Formula; Case; Functional; Remark; Result
c-ZrO₂ (111) slab in vacuum (Fm-3m, 5 cation layers); double-sided H₂O adsorption, 2 per side per 45 Å² cell; PBEsol on r2SCAN+rVV10 geometries; "the same calculation in r2SCAN+rVV10 missed its lab check; the film left that phase as it relaxed, and what it became depends on the search; the bare film was held to its symmetry"; energy change from the bare film (per H2O taken up, negative if favorable) -1.376 eV
substrate-free HfO₂ film with a thickness of 8 cation layers, cut parallel to the (011) plane of the polar Pca21 crystal; 1×2 slab, polar c axis, 3 added F⁻ at the positive face and as many F on O sites at the negative face per 74 Å² cell; r2SCAN+rVV10; "not checked against measurements; includes the effect of the field from its faces' net charge; it may have no barrier to the lower form; rough, as the bare film leaves this phase; only metastable"; energy change from the bare film (per pair of charges put on the faces, taking up HF and giving off H2O, negative if favorable) -2.419 eV
substrate-free Hf₀.₅Zr₀.₅O₂ film with a thickness of 6 cation layers, cut parallel to the (001) plane of the polar Pca21 crystal; polar c axis, alternating Hf and Zr planes, 1 HCl adsorbed on each surface per 26 Å² cell, surfaces labeled by the as-cut polarization; PBEsol on r2SCAN+rVV10 geometries; "not checked against measurements; the film left that phase as it relaxed, and what it became depends on the search; rough, as the bare film leaves this phase"; energy change from the bare film (per HCl taken up, negative if favorable) -1.596 eV